Task: estimate the Buckingham (force field) result for the (001) surface of TiO2 [Pnma] (13.5 Å film).
Answer: surface energy 0.74 J/m^2
As measured, TiO2 (rutile, P42/mnm) has a mean surface energy of 2.2 J/m² (anhydrous surface).

Task: estimate the DFT-PBE result for the (111) surface of L12 MnNi3 [Pm-3m] (4.1 Å film).
Answer: surface energy 1.95 J/m^2

Q: What does DFT (LDA) give for a silver aluminum telluride(110) slab [I-42d] (13.2 Å film)?
A: The surface energy is 0.41 J/m^2.

Task: estimate the DFT-PBEsol result for a RuAg2(111) slab [Fm-3m] (3.6 Å film) (remark: doubtful: it includes the strain energy of another functional's geometry).
Answer: surface energy 0.93 J/m^2